Simulation summary

1. NiRuAl5 in R3m, No. 160: GGA-PBEsol average DOS within approximately ±0.2 eV of the Fermi level 0.464 states/eV per atom
2. L12 Fe3Ni in Pm-3m, No. 221: GGA-PBE average DOS within approximately ±0.2 eV of the Fermi level 1.213 states/eV per atom, spin polarization P close to the Fermi level -59.42 %, highest spin magnetic moment among all atomic sites 2.553 Bohr magnetons
3. NiAs-type PtBi in P63/mmc: DFT-LDA average DOS within approximately ±0.2 eV of the Fermi level 0.467 states/eV per atom, mean Fermi velocity ⟨v_F⟩ 9.138 10⁵ m/s
4. ReSSe in R3m, No. 160: PBE+D3(BJ) average DOS within approximately ±0.2 eV of the Fermi level 0.688 states/eV per atom, mean Fermi velocity ⟨v_F⟩ 3.535 10⁵ m/s, Hill-averaged shear modulus G_H 33.65 GPa, Hill Young's modulus E_H 84.43 GPa, stiffness matrix element C11 150.3 GPa, stiffness matrix element C12 9.31 GPa
5. TaNb2C3 in R32, +3% uniaxial strain along [0001], other dimensions held: GGA-PBEsol average DOS within approximately ±0.2 eV of the Fermi level 0.827 states/eV per atom, energy relative to the unstrained structure 22.58 meV atom⁻¹, tension-positive uniaxial stress 20.79 GPa
6. TaAl in R-3m, No. 166: revPBE average DOS within approximately ±0.2 eV of the Fermi level 0.633 states/eV per atom, mean Fermi velocity ⟨v_F⟩ 4.686 10⁵ m/s
7. Ag8S in Immm, started as Imm2: r²SCAN average DOS within approximately ±0.2 eV of the Fermi level 0.156 states/eV per atom, ΔE relative to Immm 0.000 meV atom⁻¹
8. ordered CdS0.5Se0.5 in P4/mmm, No. 123, space group Pmm2 prior to optimization: TPSS (remark: doubtful) average DOS within approximately ±0.2 eV of the Fermi level 0.054 states/eV per atom